Within r2SCAN+rVV10, a surface Si atom (bonded to Si and 2 Ge, and to C of the adsorbate; 2.0 Å below the adsorbate-free surface's top heavy atom) beside reacted AlEt3 (split into C4H10AlCl (with Cl from the slab, with no bond to the surface) and C2H5 (on Si)) on Cl/Si0.5Ge0.5(100)-(2×1) with two Cl per dimer, one on each atom (coverage 0.82 per nm²) (remark: one random arrangement of the alloy; other products may be lower) is found to have a bond length d(Si-Si) of 2.37 angstrom, a minimum bond distance r_min(Si–Ge) of 2.40 angstrom, a longest Si-Ge bond distance of 2.44 angstrom and a Si–C(ads) bond length of 1.87 angstrom.